Computed values

crystal; symmetry; system; functional; remark; result
Ag-for-Ni substitution in amorphous Ni55W45; -; average over sites; r²SCAN; "not checked against measurements; a learned potential made the glass; only 1 site gave a value; sites were chosen for an easy hop of the host's atom"; binding energy to a neighbouring Ni vacancy (positive if they attract) -0.27 eV
a-InGaZnO4 surface at a coverage of 6.9 OH/nm²; -; "band of the skeletal bend at OH bonded to Ga and In (mixed with the skeletal bend at C bonded to three C and N; In-O stretch of OH bonded to Ga and In; one mode per cell) at the reacting site before the step O-H* + O-SiH2(NHtBu)* → (O)2SiH2* + tBuNH2 (earlier: SiH2(NHtBu)2 binds at O-H and loses NHtBu as tBuNH2), computational cell 1.2 nm² in area"; PBEsol; "such values missed their lab check in r2SCAN+rVV10; one small patch, and a learned potential made the glass; less sure, as it couples to atoms that were held"; harmonic wavenumber 348 cm-1
Ta; Im-3m, cubic; kink in the step along [001] on the (110) surface, Ta atom with coordination number 12 (cutoff 3.41 Å) on the unreconstructed (14 7 -1) vicinal surface, kink spacing 11.5 Å, terrace width 7.0 Å; PBEsol; -; "outward displacement from the bulk site (normal to the vicinal surface) 0.05 Å; mean change in its bond lengths from the bulk -0.3 %; centre of its occupied d states (relative to the Fermi level) -1.71 eV"
cleavage of the Si–O bond by aqueous OH⁻ in the Si(OSiH3)(OH)2-OSiH3 cluster model of SiO2; -; 2 extra explicit H2O, [etchant] = 1 M, associative pathway; ωB97M-V/C-PCM//B3LYP-D4; this method missed its lab check; "Gibbs energy of the reactant complex relative to the separated reactants (25 °C) -32.1 kJ/mol; Gibbs energy of the first transition state relative to the separated reactants (Si-O forms and H transfer, 25 °C) 18.1 kJ/mol; Gibbs energy of the intermediate relative to the separated reactants (adduct, 25 °C) -19.5 kJ/mol; Gibbs energy of the second transition state relative to the separated reactants (Si-O breaks, 25 °C) 10.1 kJ/mol; Gibbs energy of the product complex relative to the separated reactants (25 °C) -36.3 kJ/mol"
amorphous-phase Al2O3 with a clean, unfunctionalized surface; -; etch step NF3(g) → 2 F (each on 1 Al) + NF (on 2 Al and 2 O), with the surface's Al-O formed, and Al-O parted (NF3 breaking its N-F bond), simulation box with 1.11 nm² in-plane area; r2SCAN+rVV10; one patch of a glass that a learned potential made; "zero-point correction to the activation barrier (from the adsorbed state) -0.03 eV; zero-point correction to the transition-state energy (relative to the separated reactants) 0.01 eV; zero-point correction to the adsorption energy before reaction 0.05 eV; zero-point correction to the reaction energy (from the separated reactants to the product) 0.05 eV"
GaN(0001), with three F for every four top Ga atoms; -; ligand transfer F* + SiCl2(CH3)2 → Cl* + SiFCl(CH3)2, which hands Cl to a top Ga atom (originally bonded to 3 N and 3 F), 1.40 nm² cell; RPBE//r2SCAN+rVV10; "not checked against measurements; the polar slab has an unscreened field"; reaction energy (from the separated reactants to the separated products, in the surface's lowest form found) -0.72 eV
amorphous HfO2 on amorphous SiO2; -; "Si atom (bonded to 4 O at 1.57 to 1.64 Å; bonded to the added O; 0.3 Å into the amorphous SiO2 from the interface) at interstitial O (charge -2; 1.1 Å into the amorphous HfO2 from the interface) in a stack"; PBEsol ΔSCF on HSE06 geometries; "atoms' shifts narrowly missed their lab check; one small model of the interface; the frozen core made Si's shifts 12% too large in test molecules"; "core-level Si 2p binding-energy shift (relative to the same atom without the defect) -1.39 eV; initial-state part of the Si 2p shift (relative to the same atom without the defect) -1.38 eV; final-state (screening) part of the Si 2p shift (relative to the same atom without the defect) -0.01 eV"
H-terminated diamond(111), with one H on each top C atom; -; ordered monolayer of the alkene C6H12 (C-H* + R-CH=CH2 → C-CH2CH2R*, R = butyl), molecules packed at 5.21 per nm², 2 to a cell; BEEF-vdW on rev-vdW-DF2 geometries; not checked against measurements; reaction energy per molecule (from the uncoated surface and the gas, negative if favourable) -0.18 eV
sinoite (Si2N2O); -; aluminum dopant on a silicon site adjacent to a fluorine dopant on an oxygen site, charge 0, C1 symmetry, atom: the defect's F, with 1 Si and 1 Al as neighbours; r²SCAN; -; "single-atom (Einstein) wavenumber (stiffest axis, with all other atoms held) 576 cm-1; single-atom (Einstein) wavenumber (middle axis, with all other atoms held) 279 cm-1; single-atom (Einstein) wavenumber (softest axis, with all other atoms held) 219 cm-1"
polar orthorhombic (Pca21) ZrO2 with Ga on 12.5% of the cation sites and compensating vacancies on 3.12% of the O sites; -; clamped to the polar phase's (111) plane at 0% biaxial strain, in its own lowest orientation, one quasi-random Zr28Ga4O62 cell; LDA; "not checked against measurements; the polar phase is strongly distorted; the best-oriented polar phase is strongly distorted"; energy relative to the polar Pca21 film -1.4 meV per formula unit
monoclinic HfO2; P21/c; Ba on Hf's site next to Nb on Hf's site, charge 0, spin 1/2, about C1 symmetry, nucleus: Hf with 7 O at 2.03 to 2.22 Å, 2.17 Å from the atom with the most spin; DD-PBE0 on HSE06 geometries; "this charge is never the stable one; the isotropic part lacks core polarization"; "isotropic ¹⁷⁷Hf hyperfine coupling a -9.45 MHz; axial ¹⁷⁷Hf hyperfine coupling b (A∥ = a + 2b) -0.52 MHz"
4H-SiC; -; titanium dopant on a silicon site adjacent to an oxygen interstitial defect, 4H polytype, charge +1, Cs symmetry, local vibrational mode: the highest of 2, mainly a stretch of C-O; r²SCAN; -; "isotope shift of the harmonic wavenumber (¹⁸O in place of ¹⁶O at the defect's O) -29.2 cm-1; isotope shift of the harmonic wavenumber (¹³C in place of ¹²C at a C 1.37 Å from the defect's O) -24.7 cm-1"
interstitial B at the coincidence interface of B20 CoSi(001) with O-terminated α-quartz SiO2(0001); -; areal solute density 1/1.54 nm⁻², commensurate 8:7 surface cells, θ = 0°, ε(SiO2) = 2.9%, 1.8%; r²SCAN; "this method missed its lab check; an idealized interface, with no sites tried inside the SiO2; the partner has distorted; r2SCAN probably overstates its magnetism; the host has moments that may be an artifact; the interface was relaxed in a higher electronic state; the conductor would break within itself first; the fracture surfaces are metastable; the bare oxygen-rich face may have a lower form"; "Rice-Wang change in the work of separation per solute atom (negative if embrittling) (solute on the CoSi fracture surface) -0.12 eV; change in the work of separation per area (solute on the CoSi fracture surface) -0.01 J/m²"
ordered GeSe0.75S0.25; P-1, triclinic; tin dopant on a selenium site, chemically ordered alloy, 2i position bonded to 3 germanium atoms at 2.57 Å on average, referenced to the pure elemental phases; HSE06; not checked against measurements; "formation energy with Fermi level in mid gap 2.23 eV; most stable charge with Fermi level in mid gap 0.00 e; formation energy with Fermi level at valence band top (charge +4) 0.96 eV; formation energy with Fermi level at valence band top (charge +2) 1.57 eV; formation energy with Fermi level at valence band top (charge 0) 2.23 eV"
bare bixbyite Y2O3(111); -; "F atom (in C5HF6O2; bonded to C, and to Y of the surface) of reacted hexafluoroacetylacetone (enol) (split into C5HF6O2 (on Y) and H (on O)), coverage 0.52 per nm²"; HSE06 ΔSCF on r2SCAN+rVV10 geometries; "not checked against measurements; other products may be lower"; core-level F 1s binding-energy shift (relative to F bonded to C in gaseous Hhfac, a mean over 3 such atoms) -0.75 eV
Si0.5Ge0.5(100)-(2×1), with one Cl on each dimer atom; -; "etch step (*Ge)2SiCl2 + Cl2(g) → (*Ge)SiCl3 + *GeCl (Cl2 breaking the Si-Ge back bond; once the site has reacted with 1 Cl2), at the Si that starts bonded to Cl at 2.03, Cl at 2.09, Ge at 2.37 and Ge at 2.43 Å, whose 2.43 Å bond breaks, 1.22 nm² cell"; RPBE//r2SCAN+rVV10; "not checked against measurements; includes the strain of a crowded layer; one random arrangement of the alloy"; "adsorption energy before reaction (negative if bound) 0.22 eV; reaction energy (from the separated reactants to the product) -1.07 eV; reaction energy (from the separated reactants to the product, at the best site found) -1.45 eV"
amorphous mixed oxide of indium, gallium and zinc in the atomic proportions 1:4:1; -; "Ga atom (bonded to 4 O; to 5 O without the defect; 2.22 Å from the defect) at interstitial H (charge -1; as H on metal; nearest metals In at 1.8 Å, Ga at 2.2 Å, Ga at 2.5 Å, Ga at 2.7 Å and In at 2.8 Å)"; HSE06 on r2SCAN geometries; "such values missed their lab check; a learned potential made the glass; usually not the lowest form at this charge; includes a lasting rearrangement of the glass"; quadrupole coupling C_Q of ⁷¹Ga 17.1 MHz
clean TiC(100) surface; -; ordered monolayer of the phosphonic acid C12H27O3P (R-PO(OH)2 → RPO3H* + ½ H2, R = dodecyl), molecules packed at 4.29 per nm², 2 to a cell; r2SCAN+rVV10 on rev-vdW-DF2 geometries; "this kind of calculation missed its lab check; such changes were mostly too negative"; change in work function on coating -0.22 eV
MgZn7Se8; F-43m; Hf on Zn's site, an ordered alloy, on the 4b site with 4 Se neighbours at a mean 2.47 Å; HSE06; "a lower state may be missing; spin-orbit coupling matters here, and is left out; less sure for a partly filled d or f shell; the host's gap may be too narrow"; "transition level above valence band (+2/+1) 1.71 eV; transition level below conduction band (+2/+1) 0.79 eV"
adsorbate-free rutile-type TiO2(110); -; ordered monolayer of the phosphonic acid C12H24F3O3P (R-PO(OH)2 → RPO3H* + H*, R = 12,12,12-trifluorododecyl, H* on a surface anion), molecules packed at 2.61 per nm², 1 to a cell; r2SCAN+rVV10 on rev-vdW-DF2 geometries; "this kind of calculation missed its lab check; sensitive to the slab's thickness; such changes were mostly too negative"; change in work function on coating (the step in the vacuum level, with no band bending) -0.89 eV
gaseous MoCl3(PMe3); -; name: trichloro(trimethylphosphine)molybdenum; G0W0@ωB97X-D3(BJ)//ωB97X-D3(BJ); "not checked against measurements; a ground state's spin is unsure"; "binding energy of occupied level 13 (counted from the highest, with levels of like energy grouped) 12.7 eV; binding energy of occupied level 14 (counted from the highest, with levels of like energy grouped) 13.1 eV; binding energy of occupied level 15 (counted from the highest, with levels of like energy grouped) 13.2 eV; binding energy of occupied level 16 (counted from the highest, with levels of like energy grouped) 14.7 eV; binding energy of occupied level 17 (counted from the highest, with levels of like energy grouped) 15.3 eV; binding energy of occupied level 18 (counted from the highest, with levels of like energy grouped) 15.9 eV"
TiI4 adsorbed at 8.8 H nm⁻² precoverage on the Al-terminated γ-TiAl(110) surface; -; slab area 1.37 × 10⁻¹⁴ cm² per cell; rev-vdW-DF2; this method missed its lab check on clean surfaces; adsorption energy (negative if bound) -2.63 eV
Rh monomer on W(100); -; -; PBEsol; the same calculation in r2SCAN+rVV10 missed its lab check on barriers; "hopping diffusion barrier in the easiest direction 1.150 eV; hopping diffusion barrier in the second easiest direction 1.289 eV; barrier for exchange with a surface atom 1.420 eV"
bilayer of a-HfO2 on top of a-Al2O3; -; "Hf atom (bonded to 1 H at 1.98 Å and 5 O at 2.00 to 2.16 Å; bonded to the added H; 0.9 Å into the amorphous HfO2 from the interface) at interstitial H (charge -1; 2.3 Å into the amorphous HfO2 from the interface) in a stack"; PBEsol ΔSCF on HSE06 geometries; "atoms' shifts narrowly missed their lab check; one small model of the interface; the frozen core made Hf's shifts 21% too large in test molecules"; "core-level Hf 4f binding-energy shift (relative to the same atom without the defect) -0.56 eV; initial-state part of the Hf 4f shift (relative to the same atom without the defect) -0.46 eV; final-state (screening) part of the Hf 4f shift (relative to the same atom without the defect) -0.10 eV"